Calculated properties

crystal	space group	case	theory	formation energy (EF = Eg/2) [eV]
yttrium indate	#185	substitutional F impurity at the O site (FO), Wyckoff 6c, x = 0.31, y = 0, z = 0.1, in the chemical potential limit that most favors the defect	r2SCAN with HSE06 band edges	-0.78